With DFT-LDA, we obtain for TaW2CN2 (C2) (at 5 GPa) a density of states within about 0.2 eV of the Fermi level of 0.308 states/eV per atom.
With DFT-LDA, we obtain for Pd2InMg (Fm-3m) a density of states within about 0.2 eV of the Fermi level of 0.370 states/eV per atom and a mean Fermi velocity of 9.630 10⁵ m/s.